Sc4In3N7 in C2/m by PBEsol -> average volume per atom 11.8 Å³/atom
cubic Na3GaF6 in No. 225, on the lattice of Na3InF6 by SCAN (remark: doubtful) -> direction-averaged hole mass mh (harmonic mean) 3.981 mₑ